Simulation summary

| formula | space group | case | functional | remark | result |
|---|---|---|---|---|---|
| HfO2(-111) (monoclinic, hydroxylated, terminal OH 2.3/nm², bridging OH 2.3/nm²) | - | band of the bend of OH bonded to two Hf (the higher in wavenumber of 2 such; 2 modes per cell) at the reacting site before the step O-H* + SiMe3(NMe2) → O-SiMe3* + HNMe2, slab model with a cell area of 1.3 nm² | rev-vdW-DF2 | not checked against measurements | absolute IR intensity A per cell (E-field perpendicular to the surface) 1.4 km/mol |
| Al(Me-amd)(CH3)2 adsorbed on Ru(10-11) | - | Me-amd: N,N'-dimethylacetamidinate | detailed balance with unit sticking on rev-vdW-DF2 | this method missed its lab check on binding energies; some starts fell apart, so it may be short-lived | log10 of the rate constant for desorption in s⁻¹ at 200 °C -10.6; log10 of the rate constant for desorption in s⁻¹ at 300 °C -4.9; log10 of the rate constant for desorption in s⁻¹ at 400 °C -0.8 |
| α-Al2O3 | R-3c | As on O's site, charge +5, As relaxed off the site, like an interstitial beside a vacancy, no free-carrier scattering, 1e20 defects/cm³ | HSE06 (partly with r²SCAN force constants) + T-matrix and Boltzmann transport | the same calculation in r2SCAN missed its lab check on dopants that give free carriers; rough, as an atom is too loosely held to be harmonic | ⟨τph-def⁻¹⟩ at 2 THz (mass difference only) 0.41 ns⁻¹; ⟨τph-def⁻¹⟩ at 3 THz (mass difference only) 2.8 ns⁻¹; ⟨τph-def⁻¹⟩ at 4 THz (mass difference only) 15 ns⁻¹; ⟨τph-def⁻¹⟩ at 6 THz (mass difference only) 130 ns⁻¹; ⟨τph-def⁻¹⟩ at 8 THz (mass difference only) 67 ns⁻¹; ⟨τph-def⁻¹⟩ at 12 THz (mass difference only) 30 ns⁻¹ |
| gaseous Zr(MeCp)(OMe)⁻ | - | doublet, anion of: methoxo(methylcyclopentadienyl)zirconium | ωB97M-V//ωB97X-D3(BJ) | a ground state's spin is unsure | quartet–doublet electronic energy gap (EQ − ED) 0.26 eV |
| an O vacancy with added H near the interface of amorphous HfO2 on amorphous InGa3Zn2O8 | - | 0.1 Å into the amorphous HfO2 from interface 2 | TASK | one site in one model; the glass itself may hold the carrier; the passivant doesn't stay bonded at the defect; a nearby site is lower; a lower state of another sort isn't counted; the same calculation in HSE06 missed its lab check | thermodynamic transition level ε(+3/+1) relative to the valence band maximum of amorphous InGa3Zn2O8 2.22 eV |
| Pt-doped Cu(100) (one substitutional dopant, site 5.4 Å below the surface) | - | - | rev-vdW-DF2 | - | signed vertical distance of Pt above the clean slab's top atoms -5.33 Å; Pt offset from the lattice site 0.03 Å; nearest Pt–Cu separation 2.58 Å; AIM atomic charge q_Pt -0.64 e; maximum relaxation distance of any host atom 0.08 Å |
| amorphous multicomponent oxide with In, Ga and Zn cations in a mole ratio of 1:1:4 | - | O atom (bonded to 1 Ga and 3 Zn; 3.62 Å from the defect) at interstitial H (charge -1; as a hydroxyl; nearest metals Zn at 2.5 Å, Zn at 2.5 Å, Zn at 2.5 Å, Zn at 2.6 Å and Zn at 3.1 Å) | LAK on r²SCAN geometries | such values missed their lab check; a learned potential made the glass; metals trap two of the electrons, and in HSE06 such forms are almost never as stable as charge +1 | ¹⁷O QCC (C_Q) 1.89 MHz |
| reactant complex (RC) for the ligand-exchange reaction SnCl2 + AlH3 → SnHCl + AlH2Cl in the gas phase | - | in the singlet electronic state | ωB97X-D3(BJ) | - | S_rel (298 K, 1 bar, separated reactants as zero) -132.4 J/(mol K); internuclear distance R(Sn–Al) of the additional bond between the two reactant fragments 2.73 Å; Sn-Al Mayer bond order (extra bond between the reactants) 0.52; Σq_Hirshfeld (atoms of reactant 1) 0.00 e |
| amorphous Si3N4 film surface with NH2 and NH site densities of 4.3 and 4.3 nm⁻², respectively | - | PH3 adsorbed, 1.16 nm² periodic slab model | transition-state theory on optB88-vdW//r²SCAN+rVV10 | not checked against measurements; one patch of a glass that a learned potential made; the slab has a lower form | Arrhenius E_des for intact molecular desorption at 250 °C 0.28 eV; log10 of the rate coefficient for molecular desorption in s⁻¹ at 150 °C 11.5; log10 of the rate coefficient for molecular desorption in s⁻¹ at 250 °C 12.2; log10 of the rate coefficient for molecular desorption in s⁻¹ at 350 °C 12.6; log10 of the rate coefficient for molecular desorption in s⁻¹ at 450 °C 12.9 |
| gaseous In(MeCp) | - | name: (methylcyclopentadienyl)indium | binary-encounter-Bethe (BEB) theory on Hartree-Fock orbitals with an ωB97M-V threshold | not checked against measurements | total electron-impact ionization cross section at the peak 18.1 Å²; electron kinetic energy at the ionisation cross-section peak (E_peak) 70 eV |
| gas-phase DEA channel SnH(OH)2 + e⁻ → SnH(OH) + OH⁻ | - | - | r²SCAN-D4//ωB97X-D3(BJ) | not checked against measurements | Eth (thermochemical, 0 K) 0.87 eV |
| Ru4 cluster adsorbed on the bare TiN(111) surface with Ti termination | - | most stable flat-lying geometry | DFT (PBEsol) | includes a change of the slab's own moment; the slab's magnetism may be an artefact | shortest Ru-Ru distance in the cluster 2.95 Å; d_min(Ti_surf) 2.31 Å; Σq_Bader over the cluster atoms -3.81 e; total Hirshfeld spin moment of the cluster 0.0 Bohr magnetons; adhesion energy of the cluster to the support, without cluster relaxation energy (positive = attractive) 24.29 eV |
| amorphous multicomponent oxide with In, Ga and Zn cations in a mole ratio of 5:1:3 | - | O atom (bonded to 4 In; to 3 In and 1 Zn without the defect; 2.59 Å from the defect) at an O vacancy holding two H (charge 0; as two H on metals; the missing O was bonded to 3 In and 1 Zn; nearest metals In at 2.0 Å, In at 2.5 Å, Zn at 2.5 Å, In at 2.7 Å and In at 2.8 Å) | HSE06 on r²SCAN geometries | such values missed their lab check; a learned potential made the glass; includes a lasting rearrangement of the glass | ¹⁷O QCC (C_Q) 4.13 MHz |
| TaN | P-6m2 | He trapped at a vacancy of N, He next to 2 N and 4 Ta, including the vacancy's formation, He taken from He gas, removed N referred to the pure element | DFT (r2SCAN) | not checked against measurements | solution energy without ZPE correction 8.75 eV; E_sol (with ZPE) 8.84 eV |
| carbon-depositing step CCO* → CO* + C* on the (211) face of rhodium | - | - | optB88-vdW//rev-vdW-DF2 | not checked against measurements | energy change of the surface reaction, each species adsorbed on its own -0.93 eV |
| indium antimonide | F-43m | As on In's site at the intrinsic stacking fault on (111), q = 0 | r²SCAN (VASP) | - | Bader charge on As at the site closest to the fault plane -0.1 e; distance from As on the site closest to the fault plane to its nearest Sb neighbor 2.824 Å; distance of the As atom from its nominal position when occupying the site nearest the fault plane 0.01 Å; QTAIM charge of As at a site remote from the fault -0.1 e; minimum As–Sb distance far from the fault plane 2.822 Å; off-center displacement of As far from the fault 0.00 Å |
| N at the Ir(111)/β-Si3N4(0001) coincidence interface | - | interfacial solute density of one atom per 1.60 nm², 25:3 surface cells in coincidence at 30°, Si3N4 side strained by 3.2% and 3.2% | RPBE | the same calculation in r2SCAN missed its lab check; an idealized interface, with no sites tried inside the Si3N4; includes a transfer of charge that parted faces wouldn't have | change in Griffith work of interfacial separation per solute atom (Rice-Wang, negative if embrittling), solute on the Si3N4 fracture surface 0.59 eV |
| Ti_5 cluster supported on a MoS2 monolayer | - | most stable flat-lying geometry | r²SCAN+rVV10 | - | shortest Ti-Ti distance in the cluster 2.76 Å; d_min(S_surf) 2.25 Å; Σq_Bader over the cluster atoms 4.58 e; total Hirshfeld spin moment of the cluster 0.0 Bohr magnetons; adhesion energy of the cluster to the support, without cluster relaxation energy (positive = attractive) 10.60 eV |
| dissociation of adsorbed CH3CH(CH3)NCHCNC(CH3)CH3 into CH3CH(CH3)NCHCNC(CH2)CH3* and H* on Si-terminated NiSi2(111) | - | - | RPBE//rev-vdW-DF2 | not checked against measurements | energy change of the surface reaction, each species adsorbed on its own -0.14 eV |
| C-doped polar orthorhombic Hf0.5Zr0.5O2 (Pca2₁) with C on 12.5% of cation sites | - | cell and ions relaxed to zero stress, single Hf14Zr14C4O64 SQS cell, single-domain state, 1 along the long axis, 3 along P measured from the fluorite phase | DFT (r2SCAN) | not checked against measurements | C44 56 GPa; C55 61 GPa; C66 74 GPa |
| AlN(0001) with 75% OH and 25% H2O on the top-layer Al sites | - | surface Al atom (bonded to O and 3 N; 1.8 Å below the surface's top heavy atom; one of 12 alike) | PBEsol ΔSCF on r²SCAN+rVV10 geometries | its lab check passed, but had no case like this; the slab has an unscreened polarization field; the surface is metastable, as it has a lower form; its calibration, in a metal, may not carry over | EB(Al 2p3/2) (E_vac = 0, calibrated to one experimental line) 78.12 eV |
| gas-phase reaction Ni(MeCp)2 + H2O → Ni(MeCp)(OH) + MeCpH | - | - | ωB97M(2)//PBE0-D3(BJ) | not checked against measurements; far from the other functionals; the barrier from the reactants' complex may be much higher | single-step enthalpy barrier at 298 K from separated reactants 133.7 kJ mol⁻¹ |
| gaseous GeH2(NMe3) | - | name: dihydrido(trimethylamine)germanium | PBE0-D3(BJ)//ωB97X-D3(BJ) | not checked against measurements | VIE 7.46 eV; adiabatic ionisation energy 6.87 eV; adiabatic EA (anion relaxes to weakly associated fragments) 0.14 eV; negative-ion vertical detachment energy (ion made up of loosely held fragments) 1.32 eV |
| C/W(110) (single adatom) | - | - | r²SCAN+rVV10 | this method missed its lab check on barriers | activation energy for adatom hopping along the easiest direction 1.121 eV |